Simulation summary

1. tetragonal strontium titanate [I4/mcm, #140], Ag substitutional on Ti, charge 0, spin 1/2, about C1 symmetry, nucleus: Sr with 12 O at 2.57 to 2.95 Å, 3.39 Å from the atom with the most spin, mean of 2 alike: r²SCAN on HSE06 geometries (remark: this charge is never the stable one; some of the distortion may be the host's own) quadrupole coupling eQVzz/h of ⁸⁷Sr 11.1 MHz, net spin on the atom (in its Voronoi cell) -0.001 electrons
2. HfZrO₄ (HZO) [Pc, #7], Sr–Ta complex (Sr(Hf)–Ta(Hf)), polar orthorhombic phase, Hf and Zr in alternate (001) planes, charge 0, spin 1/2, about C1 symmetry, nucleus: Sr with 8 O at 2.32 to 3.05 Å, part of the defect, 2.33 Å from the atom with the most spin: HSE (remark: this charge is never the stable one; the sign means little, as η is near 1) quadrupole coupling eQVzz/h of ⁸⁷Sr -40.6 MHz, field-gradient asymmetry η 0.92
3. HfO₂ (hafnium oxide) [Pca2₁, #29], Sr–Sr complex (Sr(Hf)–Sr(Hf)), charge 0, spin 1, about C1 symmetry, nucleus: Sr with 8 O at 2.31 to 3.09 Å, part of the defect, 3.35 Å from the atom with the most spin: HSE (remark: the electron may be partly the host's own) quadrupole coupling eQVzz/h of ⁸⁷Sr -56.8 MHz, field-gradient asymmetry η 0.80, net spin on the atom (in its Voronoi cell) 0.000 electrons